According to PBE, InGaAs2 in Pmm2 (remark: doubtful: it includes the strain energy of another functional's geometry) has an E − E(Pmn21 ordering) of 5.166 meV/atom.